Simulation summary

Calculations on the GeNdTi(0 0 1) surface (#129) with r2SCAN meta-GGA yield a surface energy σ of 0.59 J/m^2. Calculations on the BiCoZr(1 1 1) surface (#216) (non-spin-polarized) with r2SCAN+rVV10 (remark: may be polar) yield a surface energy σ of 1.92 J/m^2. Calculations on the Al₅As₃S₃(0 1 0) surface (#25) with r2SCAN meta-GGA yield a surface energy σ of 0.81 J/m^2. Calculations on the (10-11) surface of ZrNiGa (P-62m) (no spin) with r2SCAN meta-GGA yield a surface energy σ of 2.00 J/m^2. Calculations on the C₇H₄OClF(1 0 -1) surface (#14) with r2SCAN+rVV10 yield a surface energy σ of 0.11 J/m^2. Calculations on the CHf₃Si(0 1 0) surface (#63) with r2SCAN meta-GGA yield a surface energy σ of 2.25 J/m^2. With r2SCAN meta-GGA, we obtain for the GaMg₂(11-21) surface (#190) a surface energy σ of 0.86 J/m^2. Calculations on the GeSeSn₄Te₄(10-17) surface (#160) with r2SCAN+rVV10 yield a surface energy σ of 0.37 J/m^2. With r2SCAN meta-GGA, we obtain for the MnO₈Pd₃(01-12) surface (#166) a surface energy σ of 1.31 J/m^2. With r2SCAN meta-GGA, we obtain for the GaNTiV(10-13) surface (#186) a surface energy σ of 2.06 J/m^2. With r2SCAN meta-GGA, we obtain for the Ag₃RbTe₂(1 1 0) surface (#12) a surface energy σ of 0.29 J/m^2. With r2SCAN+rVV10, we obtain for the (01-18) surface of Pb3CdSe4 (R-3m) a surface energy σ of 0.41 J/m^2. With r2SCAN meta-GGA, we obtain for the CrB-type BNi(1 1 0) surface (non-spin-polarized) a surface energy σ of 2.05 J/m^2. Calculations on the Co₄Fe₇Ga(1 2 -1) surface (#2) with r2SCAN meta-GGA yield a surface energy σ of 2.43 J/m^2. Calculations on the CdHgSSe(01-15) surface (#160) with r2SCAN meta-GGA (remark: may be polar) yield a surface energy σ of 0.42 J/m^2. Calculations on the CaPb₃Se₄(1 3 0) surface (#65) with r2SCAN+rVV10 yield a surface energy σ of 0.51 J/m^2.